Task: estimate the DFT (r2SCAN) result for the Ag3Zn3Ga2 (010) surface [#12] (5.1 Å thick film).
Answer: density of states within about 0.2 eV of the Fermi energy 0.299 states/eV per atom

Q: What does CHGNet 0.3.0 (machine-learned potential) give for the LaCo2 (11-20) surface [#191] (5.8 Å thick film)?
A: The specific surface energy is 1.02 J/m².

Task: estimate the DFT-PBEsol result for a calcium substitutional on thulium in cubic Laves phase TmIr2 (sublattice concentration 1/8).
Answer: a-axis length 7.462 Å, avg. dopant–NN distance (16 neighbors) 3.141 Å and ΔV_atom/V_atom 0.168 %

Q: What does DFT (r2SCAN) give for MgCu2SiSe3Te [Cm]?
A: The cell volume per atom is 23.3 A^3/atom.

Task: estimate the DFT (LDA) result for Al substituting for Pb (site 3 of 3) in Pb3Cd4S5Se2 [P1] (1 in 6).
Answer: computed widest band gap in the vicinity of the Fermi level 0.658 eV and computed energy gap between occupied and unoccupied states 0.000 eV

Q: What does HSE12s give for an ultrathin sheet of Sn2InSbTe5 [#36] (thickness 1 layer)?
A: The computed minimum direct band gap is 1.271 eV.

Q: What does MGGAC give for HfP2O6F2 [#164] (remark: doubtful)?
A: The CBM effective mass is 1.05 m_0.

Q: What does hybrid DFT (HSE06) give for As14Au2Te19 [#1] (middle pair) (remark: doubtful: it includes the strain energy of another functional's geometry)?
A: The E_int of the pair (< 0 for attraction) is -0.684 eV.

Q: What does DFT (r2SCAN) give for the TaNb6Mo2 (100) surface [#12] (19.5 Å thick film)?
A: The density of states within about 0.2 eV of the Fermi energy is 1.009 states/eV per atom.

Task: estimate the HSE12s result for the Ga2Al5N7 (001) surface [#12] (12.8 Å thick film).
Answer: computed band gap 2.99 eV

Q: What does DFT (LDA) give for neutral interstitial magnesium in Mg3CuAl3Ge2 [#157] (27 atoms per supercell, pure elements as reference) (remark: doubtful: it includes the strain energy of another functional's geometry)?
A: The E_f is 2.19 eV.

Q: What does DFT (r2SCAN) give for a lanthanum substitutional on yttrium in YTaN2 [#166] (sublattice concentration 1/7)?
A: The energy of substitution is 1.20 eV.

Q: What does r²SCAN+D3(BJ) give for a sheet of Nb2RhS6 [C2/m] (2 layers)?
A: The cleaving energy is 0.47 J/m².

Q: What does SOGGA give for Zr2IrPtGaAl [#38]?
A: The density of states within about 0.4 eV of the Fermi energy is 0.705 states/eV per atom.

Task: estimate the DFT-PBEsol result for Cd3S2Te [#44].
Answer: E_f -0.53 eV per atom

Q: What does DFT (r2SCAN) give for Rb2NaMnO4 [#11]?
A: The maximum spin magnetic moment on a single atom is 1.547 μB.

Q: What does DFT-PBEsol give for FeCoPt2 [#8]?
A: The density of states within about 0.4 eV of the Fermi energy is 0.981 states/eV per atom, the spin polarization around the Fermi energy is -45.01 % and the maximum spin magnetic moment on a single atom is 2.922 μB.

Task: estimate the vdW-DF result for the Ge4Si (100) surface [#12] (H-terminated 17.2 Å slab) (remark: doubtful: it includes the strain energy of another functional's geometry).
Answer: surface energy γ relative to the bulk crystal and gas-phase H2 0.457 J/m²

Q: What does DFT (r2SCAN) give for a platinum substitutional on silver in Ca2Ni3AgSb4 [#115] (sublattice concentration 1/4)?
A: The density of states within about 0.4 eV of the Fermi energy is 0.464 states/eV per atom.

Task: estimate the PBEsol+SOC result for the U2Ru2Sn (100) surface [#127] (3.7 Å thick film).
Answer: vacuum work function 3.26 eV

Q: What does DFT-PBEsol give for P substituting for S (site 2 of 4) in Y5S7 [C2/m] (1 in 21)?
A: The density of states within about 0.4 eV of the Fermi energy is 0.129 states/eV per atom.

Q: What does hybrid DFT (HSE06) give for the (11-20) surface of RuNiCu2 [R3m] (5.1 Å film)?
A: The computed band gap is 0.00 eV.

Task: estimate the DFT (r2SCAN) result for Ga7AlN5As3 [#1].
Answer: density of states within about 0.4 eV of the Fermi energy 0.075 states/eV per atom

Task: estimate the DFT-PBEsol result for CuCdAlS3 [Cm].
Answer: computed widest band gap in the vicinity of the Fermi level 0.716 eV and computed energy gap between occupied and unoccupied states 0.716 eV